{"compound": "clean Si(100)-p(2×2) surface with asymmetric dimers", "system": "C atom (bonded to 3 H and Si; one of 3 alike) of intact adsorbed SiMe3(NMe2), coverage 0.85 per nm²", "method": "r²SCAN on r²SCAN+rVV10 geometries", "C Bader charge (ground state) [e]": -0.74, "final-state partial charge on C from Bader analysis, including the charge of the core hole [e]": -1.44, "adsorbate's uptake of Bader electrons in response to core ionisation (overstates the charge transfer)": 0.14, "range of initial-state C 1s core-level shifts among like atoms (max − min) [eV]": 0.24}
{"compound": "Mo(110), with half a layer of O in threefold hollows (2×1)", "system": "C atom (in C2H5O; bonded to 3 H and C) of reacted SiMe3(OEt) (split into C3H9Si (on O) and C2H5O (on Mo)), coverage 0.89 per nm²", "method": "r²SCAN on r²SCAN+rVV10 geometries", "remark": "other products may be lower", "C Bader charge (ground state) [e]": 0.00, "final-state partial charge on C from Bader analysis, including the charge of the core hole [e]": -1.16, "adsorbate's uptake of Bader electrons in response to core ionisation (overstates the charge transfer)": 0.31}
{"compound": "amorphous SiO2 with 4.1 OH per nm²", "system": "C atom (in a molecule with no bond to the surface; bonded to H, 2 C and Co; one of 5 alike) of intact adsorbed CoCp(CO)2, coverage 0.69 per nm²", "method": "r²SCAN on r²SCAN+rVV10 geometries", "remark": "one small patch, and a learned potential made the glass; the surface is metastable, as it has a lower form", "C Bader charge (ground state) [e]": -0.04, "final-state partial charge on C from Bader analysis, including the charge of the core hole [e]": -1.23, "adsorbate's uptake of Bader electrons in response to core ionisation (overstates the charge transfer)": 0.06, "range of initial-state C 1s core-level shifts among like atoms (max − min) [eV]": 0.27}
{"compound": "(0001) surface of ruthenium with every fcc hollow occupied by one hydrogen atom", "system": "C atom (in C11H24HfN3, which has no bond to the surface; bonded to H, 2 C and Hf; one of 5 alike) of reacted HfCp(NMe2)3 (turned into C11H24HfN3 (with H from the slab, with no bond to the surface)), coverage 0.99 per nm²", "method": "r²SCAN on r²SCAN+rVV10 geometries", "remark": "other products may be lower; the hole is probably overscreened in this small cell; a charge-transfer final state, so the main line may lie higher", "final-state partial charge on C from Bader analysis, including the charge of the core hole [e]": -1.30, "adsorbate's uptake of Bader electrons in response to core ionisation (overstates the charge transfer)": 0.75}
{"compound": "hydroxylated monoclinic HfO2(-111) surface (2.3 terminal OH/nm², 2.3 bridging OH/nm²)", "system": "C atom (bonded to 3 H and Si; one of 6 alike) of intact adsorbed SiMe3(NHSiMe3), coverage 0.76 per nm²", "method": "r²SCAN on r²SCAN+rVV10 geometries", "C Bader charge (ground state) [e]": -0.70, "final-state partial charge on C from Bader analysis, including the charge of the core hole [e]": -1.38, "adsorbate's uptake of Bader electrons in response to core ionisation (overstates the charge transfer)": 0.11, "range of initial-state C 1s core-level shifts among like atoms (max − min) [eV]": 0.32}
{"compound": "amorphous Al2O3 with 7.2 OH groups/nm²", "system": "C atom (bonded to 2 H, N and C; one of 2 alike) of intact adsorbed HNEt2, coverage 0.90 per nm²", "method": "r²SCAN on r²SCAN+rVV10 geometries", "remark": "one small patch, and a learned potential made the glass; the surface is metastable, as it has a lower form", "C Bader charge (ground state) [e]": 0.32, "final-state partial charge on C from Bader analysis, including the charge of the core hole [e]": -0.78, "adsorbate's uptake of Bader electrons in response to core ionisation (overstates the charge transfer)": 0.09, "range of initial-state C 1s core-level shifts among like atoms (max − min) [eV]": 0.13}
{"compound": "bare Cu(111)", "system": "C atom (bonded to 3 H and C; one of 4 alike) of intact adsorbed SiH3(NiPr2), coverage 1.14 per nm²", "method": "r²SCAN on r²SCAN+rVV10 geometries", "remark": "at best metastable, as a reacted form is lower", "C Bader charge (ground state) [e]": 0.02, "range of initial-state C 1s core-level shifts among like atoms (max − min) [eV]": 0.14}
{"compound": "Ir(111)-(2×2)-O (θ = 1/4, fcc sites)", "system": "C atom (in C9H15Pt; bonded to 3 H and Pt; 5.4 Å above the adsorbate-free surface's top heavy atom) of the adsorbed product of the step Pt(MeCp)Me3 → C9H15Pt* + H* (Pt(MeCp)Me3 dissociates at a C-H bond of the ring's methyl), coverage 0.98 per nm²", "method": "r²SCAN on r²SCAN+rVV10 geometries", "remark": "the product may have lower forms; a charge-transfer final state, so the main line may lie higher", "final-state partial charge on C from Bader analysis, including the charge of the core hole [e]": -1.04, "adsorbate's uptake of Bader electrons in response to core ionisation (overstates the charge transfer)": 0.82}
{"compound": "bare β-Si3N4(0001)", "system": "C atom (in C5H7O2; bonded to 3 H and C; one of 2 alike) of reacted acetylacetone (enol) (split into C5H7O2 (on N and Si) and H (on N)), coverage 0.67 per nm²", "method": "r²SCAN on r²SCAN+rVV10 geometries", "remark": "the surface is metastable, as it has a lower form; other products may be lower", "C Bader charge (ground state) [e]": 0.01, "final-state partial charge on C from Bader analysis, including the charge of the core hole [e]": -1.09, "adsorbate's uptake of Bader electrons in response to core ionisation (overstates the charge transfer)": 0.27, "range of initial-state C 1s core-level shifts among like atoms (max − min) [eV]": 0.09}
{"compound": "amorphous InGaZnO4 with 6.9 OH per nm²", "system": "C atom (bonded to 3 H and C; one of 3 alike) of intact adsorbed GaEt3, coverage 0.86 per nm²", "method": "r²SCAN on r²SCAN+rVV10 geometries", "remark": "one small patch, and a learned potential made the glass; the surface is metastable, as it has a lower form", "C Bader charge (ground state) [e]": 0.01, "final-state partial charge on C from Bader analysis, including the charge of the core hole [e]": -1.09, "adsorbate's uptake of Bader electrons in response to core ionisation (overstates the charge transfer)": 0.08, "range of initial-state C 1s core-level shifts among like atoms (max − min) [eV]": 0.11}